{"compound": "β-trisilicon tetranitride", "space_group": "#176", "system": "carbon at the silicon position next to boron at the silicon position, charge 0, spin 1/2, about C1 symmetry, nucleus: N with 3 Si at 1.73 Å, 2.8 Å from the atom with the most spin", "method": "PBEsol on HSE06 geometries", "¹⁴N isotropic hyperfine coupling constant [MHz]": 0.68, "¹⁴N anisotropic hyperfine constant b (A∥ = a + 2b) [MHz]": 1.24, "C_Q(¹⁴N) [MHz]": -2.15, "Voronoi spin population of the atom [electrons]": 0.020}
{"compound": "sinoite (disilicon dinitride oxide)", "system": "nitrogen vacancy defect next to an oxygen-on-nitrogen antisite defect, charge -1, spin 1/2, about C1 symmetry, nucleus: N with 3 Si at 1.71 to 1.80 Å, 3.77 Å from the atom with the most spin", "method": "DD-PBE0 on HSE06 geometries", "¹⁴N isotropic hyperfine coupling constant [MHz]": 31.9, "¹⁴N anisotropic hyperfine constant b (A∥ = a + 2b) [MHz]": 1.96, "C_Q(¹⁴N) [MHz]": -2.32, "Voronoi spin population of the atom [electrons]": 0.055}
{"compound": "wurtzite GaN", "space_group": "P63mc", "system": "O on N's site next to interstitial F, charge +1, spin 1/2, about C1 symmetry, nucleus: N with 3 Ga at 1.89 to 1.95 Å, with the most spin", "method": "PBEsol on HSE06 geometries", "remark": "this charge is never the stable one", "¹⁴N isotropic hyperfine coupling constant [MHz]": 24.0, "¹⁴N anisotropic hyperfine constant b (A∥ = a + 2b) [MHz]": 34.2, "C_Q(¹⁴N) [MHz]": 3.34, "Voronoi spin population of the atom [electrons]": 0.713}
{"compound": "wurtzite AlN", "space_group": "P63mc", "system": "interstitial C, charge +1, spin 1/2, about Cs symmetry, nucleus: N with 4 Al at 1.86 to 1.91 Å, 3.73 Å from the atom with the most spin, mean of 2 alike", "method": "HSE06 hybrid DFT", "¹⁴N isotropic hyperfine coupling constant [MHz]": 3.90, "¹⁴N anisotropic hyperfine constant b (A∥ = a + 2b) [MHz]": 0.90, "Voronoi spin population of the atom [electrons]": 0.015, "integrated s spin density inside the atomic PAW sphere [electrons]": 0.002, "p-orbital spin population in the atom's PAW sphere [electrons]": 0.009}